Computed values

α-cristobalite SiO2(101) slab with single (Q3) silanols at a coverage of 4.9 nm⁻², Cl atom (in BClH2N; bonded to B) of the adsorbed product of the step O-BCl2* + NH3 → O-BCl(NH2)* + HCl (earlier: BCl3 binds at O-H and loses Cl as HCl), at a coverage of 0.61/nm²; r²SCAN+rVV10 (remark: the product may have lower forms); bond distance R(Cl–B) 1.79 Å; height above the topmost non-hydrogen atom of the adsorbate-free surface 1.5 Å
bare α-Al2O3(0001), Cl atom (bonded to B, and to Al of the surface; one of 2 alike) of intact adsorbed BCl3, coverage 0.73 per nm²; r²SCAN+rVV10 (remark: at best metastable, as a reacted form is lower; a bond of the surface opens); bond distance R(Cl–B) 1.92 Å; length of the Cl-Al bond to the substrate 2.43 Å; height above the topmost non-hydrogen atom of the adsorbate-free surface 2.4 Å